DFT results

1. an extra Ge atom in fluorosilicate glass (SiOF) with 7% F, charge +1, mean over cells: HSE06 on r2SCAN geometries (remark: not checked against measurements; the glass is a bond-switching model) barrier to migrate 10 Å from its lowest site 0.73 eV
2. interstitially incorporated Ca in amorphous InGaZnO4, charge +2, mean over cells: PBEsol on r2SCAN geometries (remark: not checked against measurements; a learned potential made the glass; a lower path may be missing) barrier to migrate 10 Å from its lowest site 2.74 eV
3. interstitially incorporated Ir in amorphous HfO2, charge +1, mean over cells: r2SCAN+rVV10 on r2SCAN geometries (remark: not checked against measurements; a learned potential made the glass; a lower path may be missing) barrier to migrate 10 Å from its lowest site 3.87 eV
4. interstitially incorporated K in amorphous TiO2, charge +1, mean over cells: r2SCAN+rVV10 on r2SCAN geometries (remark: not checked against measurements; a learned potential made the glass; a lower path may be missing) barrier to migrate 10 Å from its lowest site 3.32 eV